Simulation summary

SevenNet-l3i5 (machine-learned potential) gives AlB3P2As2 (#156) (remark: doubtful: it relaxed to a cell whose proportions differ from the given one's by over 8%) a volume per atom of 14.2 Å³/atom.